Simulation summary

Calculations on YTlSe₂ (yttrium thallium selenide) in P6₃/mmc, no. 194 (biaxial ε∥ = +1%, (0001) plane) with r²SCAN yield an ε(0) of 22.